First-principles data

At the GGA-PBEsol level, YCuSTe (R-3m) shows a mean electron effective mass of 0.48 electron masses.
At the CHGNet 0.3.0 (machine-learned potential) level, AlBN2 (Pmc21) shows a volume of 8.2 Å³ per atom.
According to r²SCAN, MgZn2Se3 (P-4m2) has a formation energy of -1.05 eV per atom.
At the LDA level, face-centered cubic Zn shows a density of states within about 0.2 eV of the Fermi level of 0.290 states/eV per atom, a Drude plasma energy (mean over directions) of 11.43 eV and a resistivity times mean free path, ρλ (mean over directions) of 5.953 10⁻¹⁶ Ω m². Experimentally, Zn (P63/mmc) has a plasma energy of 10 eV.
At the mBEEF level, CaS2 (C2/c) shows a volume of 23.2 Å³ per atom.
At the r²SCAN level, Ta2Cu2In (I4/mmm) shows a volume of 16.7 Å³ per atom.
At the r²SCAN+rVV10 level, Hf2TiS3Se3 (P3m1) shows a bulk modulus of 37 GPa.
According to N12-SX, La6AlInC2 (Fm-3m) has a volume of 29.0 Å³ per atom.
According to HSE, CaMg2N2O8 (P-3) has a lowest optical phonon at the zone centre (negative if imaginary) of -146.6 cm⁻¹.
According to r²SCAN, In3Al3P2Sb4 (P3m1) has a formation energy of -0.28 eV per atom.
At the r²SCAN level, Nb2PtCu (C2/m) shows a volume of 15.5 Å³ per atom.
At the HSE06+D3(BJ) level, Sn3Pt2S8Se2 (P3m1) shows a lowest optical phonon at the zone centre (negative if imaginary) of 18.06 cm⁻¹.
At the PET-OMAD-S (machine-learned potential) level, Zr2GaN (P63/mmc) shows an elastic constant C44 of 96.18 GPa, a Poisson's ratio (Hill average) of 0.256, a longitudinal speed of sound in a polycrystal of 5.941 km/s, a transverse speed of sound in a polycrystal of 3.403 km/s and an elastic Debye temperature of 449.1 K.
According to HSE06+D3(BJ), C6N6O3 (P63/m) has a bulk modulus of 9 GPa.
At the r²SCAN level, Rb2TlInTe2 (Pm) shows a density of 4.874 g/cm³, a mean distance to the nearest neighbour of 3.268 Å, a lattice constant a of 6.443 Å, a lattice constant b of 4.774 Å, a lattice constant c of 16.51 Å and a β of the conventional cell of 90.02 °.
At the WC level, LiZrIrSi (F-43m) shows a calculated band gap of 1.39 eV.